Computed values

When Sb substituting for Ge (site 2 of 2) in Pd2Ge (P31m) (1 in 9) is calculated with HSE06 (remark: doubtful: it includes the strain energy of another functional's geometry), the substitution energy is 0.1 eV.

When Mo2IrPt5 (Amm2) is calculated with HSE06, the calculated bandgap is 0.0 eV.

When B replacing C (BC) in SrCO3 (Ama2) (1 in 6) is calculated with r2SCAN, the net spin magnetisation per cell is 1 μB and the maximum atom-resolved spin moment is 0.280 μB.

We ran r2SCAN on the (10-10) surface of Cs3Rb2CuSb2 (R-3m) (9.0 Å film) (remark: doubtful: the cells may differ in a second way, such as a distortion that only some of them made, so their differences needn't come from the stated change) and found that its surface energy σ is 0.3 J/m^2.

When the FeIr2(1 0 0) surface (C2/m) (9.3 Å film) is calculated with r2SCAN (remark: not the ground state; doubtful), the surface energy σ is 2.8 J/m^2.

When 1T-VS2 (P-3m1) is calculated with rVV10, the density of electronic states g(E) within roughly 0.4 eV on either side of the Fermi level is 0.630 states/eV per atom, the spin polarization near the Fermi level is 9.76 % and the maximum atom-resolved spin moment is 0.560 μB.

In the lab, bulk Sb2Se3 (orthorhombic, Pnma) shows a smallest direct gap of 1.17 eV (298 K). When the (010) surface of Sb2Se3 (P21/m) (8.0 Å film) is calculated with HSE06, the calculated Eg^dir is 1.958 eV.

When the Mg4Rh2PtAu(10-10) surface (R-3m) (3.8 Å film) is calculated with HSE06, the calculated bandgap is 0.0 eV.

When vanadium replacing Cr in Ti2CrIr (Fm-3m) (12.5% V) is calculated with r2SCAN, the length of lattice vector a is 6.142 angstrom, the average bond length at the dopant site (8 nearest neighbors) is 2.695 angstrom and the per-atom volume change ΔV/V0 is 0.402 %.

When V substituting for Cr (site 1 of 2) in Mo2Cr2CN3 (P3m1) (25% V) is calculated with TPSS, the density of electronic states g(E) within roughly 0.4 eV on either side of the Fermi level is 0.451 states/eV per atom.

When a (11-20) thin film of BaSrPtSi (about 11 Å thick (on the ordered crystal's own axes), with Ca for the outermost Ba) is calculated with HISS+SOC, the WF is 3.0 eV.

We ran HSE06 on a (100) thin film of ScAu8Ag2 (about 14 Å thick (on the ordered crystal's own axes), with Cu for the outermost Ag) and found that its calculated bandgap is 0.0 eV.

We ran r2SCAN on an isolated sheet of GeP (R3m) (4 layers) (remark: doubtful) and found that its ionization potential is 4.9 eV.

When neutral antisite Ta on the Cu sublattice (TaCu) in TaPt9Cu2 (P4/mmm) (24-atom cell) is calculated with SOGGA, the density of electronic states g(E) within roughly 0.4 eV on either side of the Fermi level is 0.740 states/eV per atom.

We ran MS1 on the SrScAgSSe2(1 1 0) surface (Cmcm) (7.7 Å film) and found that its calculated bandgap is 2.1 eV.

When neutral antisite In on the Ga sublattice (InGa) (site 1 of 3) in InGa3Al2As6 (Pm) (48-atom cell) is calculated with HSE06, the calculated max. energy gap near EF is 1.369 eV and the calculated gap between the highest occupied and lowest unoccupied levels is 1.369 eV.